First-principles data

[scalar-relativistic PBE0] isolated system of one neutral neon atom and one neutral palladium atom, lowest-energy state found, with respect to the isolated atoms (remark: not checked against measurements): E_int at R = 0.5 Å = 907.9 eV, E_int at R = 0.6 Å = 501.4 eV, E_int at R = 0.7 Å = 293.9 eV, E_int at R = 0.8 Å = 180.6 eV, E_int at R = 0.9 Å = 113.9 eV, E_int at R = 1 Å = 72.30 eV
[transition-state theory on optB88-vdW//r2SCAN+rVV10] clean Ru(0001) surface, HfI4 adsorbed on a full inhibitor layer of trimethoxy(propyl)silane (bound by Si(nPr)(OMe)3 → SiC6H15O3* + ½ H2; 1.9 per nm²), less one molecule per cell,, supercell area of 1.57 nm² (remark: not checked against measurements; with estimated vibrations): Arrhenius E_des for intact molecular desorption at 250 °C = 4.39 eV, log10 of the molecular desorption rate constant in s⁻¹ at 150 °C = -33.8, log10 of the molecular desorption rate constant in s⁻¹ at 250 °C = -23.8, log10 of the molecular desorption rate constant in s⁻¹ at 350 °C = -17.0
[ωB97M-V/SMD//B3LYP-D4] aqueous cleavage of the B-O bond of B(OH)2-OH by H2O2 (keeping its O-O bond), microsolvated by 3 extra waters, 1 mol/L etchant, associative route (remark: this method missed its lab check): electronic energy of the post-reactive complex measured from the reactants at infinite separation = -20.6 kJ/mol
[DFT-PBEsol] rutile modification of TiO₂, (100) film clamped to the lattice of RuO2, space group Pnn2, the ideal rutile cell's axes (remark: not checked against measurements): unit cell parameter a = 4.578 Å, b-axis length = 4.466 Å, c-axis lattice constant = 3.094 Å, V/f.u. = 31.63 Å3
[r2SCAN ΔSCF on r2SCAN+rVV10 geometries] La₂O₃(0001) (hexagonal phase, clean surface), O atom (in CH3O; bonded to C, and to 3 La of the surface; accepting an H bond from O) of reacted MeOH (split into CH3O (on La) and H (on La and O)), adsorbed at an areal density of 0.83/nm² (remark: not checked against measurements; other products may be lower): initial-state part of the O 1s shift (relative to O bonded to H and C in gaseous MeOH) = -1.20 eV
[DFT-r2SCAN] a-InGaZnO₄ (cooling rate 3 K/ps), Ga atom (bonded to 5 O; 2.52 Å from the defect) at interstitial H (charge +1; as a hydroxyl; nearest metals Ga at 2.5 Å, Zn at 2.7 Å, Zn at 2.7 Å, In at 2.8 Å and Zn at 2.8 Å) (remark: not checked against measurements; a learned potential made the glass; without the cell's charged background, about 0.2 eV higher per unit of positive charge; with the core hole its sign may differ): ΔEB(Ga 1s, initial state) with respect to the pristine-film Ga average = 0.10 eV, initial-state ΔBE(Ga 1s) vs. the same atom without the defect = 0.23 eV
[rev-vdW-DF2] gaseous ZnC12H24N2S4, the monomer of Zn2(C6H12NS2)4 (C6H12NS2 has SMILES CCN(C(=S)[S-])C(C)C), from the crystal with space group P21/c, 2 formula units per primitive cell: permanent electric dipole moment (μ) = 0.15 D, lowest harmonic frequency = 15 cm^-1
[scalar-relativistic r2SCAN] isolated system of one neutral cadmium atom and one neutral cesium atom, lowest-energy state found, ratio of the interatomic potential to the unscreened nuclear repulsion (remark: not checked against measurements): screening function φ(3.75 Å) = -7.95e-06
[DFT-r2SCAN] diamond cubic Si (Fd-3m), Au on Si's site next to Te on Si's site, net spin 1 μB at charge 0 and 0 μB at charge -1 (remark: this method missed its lab check): (0/1-) thermodynamic transition level above the valence band edge = 0.71 eV, (0/1-) thermodynamic transition level below the conduction band edge = 0.06 eV
[r2SCAN+rVV10] OH- and NH-terminated β-Si₃N₄(0001) (6.0 OH/nm², 6.0 NH/nm²), reaction O-H* + Mo(NMe2)4 → O-Mo(NMe2)3* + HNMe2 (Mo(NMe2)4 = tetrakis(dimethylamido)molybdenum), supercell area of 1.50 nm² (remark: this method missed its lab check on barriers; from a constrained structure, not a true saddle; the slab has a lower form): activation barrier from the adsorbed state = 0.51 eV, saddle-point energy relative to the isolated reactants = -0.39 eV
[r2SCAN-D4//ωB97X-D3(BJ)] gas-phase dissociative ionization e⁻ + Ru(Me-amd)2(CO)2 → Ru(Me-amd)2(CO)⁺ + CO + 2 e⁻, Me-amd: N,N'-dimethylacetamidinato (remark: not checked against measurements): thermodynamic threshold energy at 0 K = 8.14 eV
[transition-state theory on ωB97M-V//r2SCAN+rVV10] a-HfO₂ with an OH site density of 6.7 sites/nm², reaction O-H* + HfCp2Cl2 → O-Hf(C5H5)2Cl* + HCl (HfCp2Cl2 = dichlorobis(cyclopentadienyl)hafnium) at a full inhibitor layer of acetylacetone (enol) (bound by Hacac + OH* → C5H7O2* + H2O; 3.3 per nm²), A = 1.19 nm², P = 10 Pa (remark: not checked against measurements; from a constrained structure, not a true saddle; one patch of a glass that a learned potential made; the final products' energy is unknown; with estimated vibrations): log10 of the net turnover frequency in s⁻¹ at 150 °C, neglecting competing reactions = -33.2, log10 of the net turnover frequency in s⁻¹ at 250 °C, neglecting competing reactions = -26.9, log10 of the net turnover frequency in s⁻¹ at 350 °C, neglecting competing reactions = -22.7